W2Ti2S3Te5 (P3m1) was studied in r2SCAN+rVV10, where its calculated band gap E_g equals 0.0 eV.
Within DFT-PBEsol, ZnNiO2 (#160) (spins 90° spiral) is found to have a calculated band gap E_g of 0.0 eV.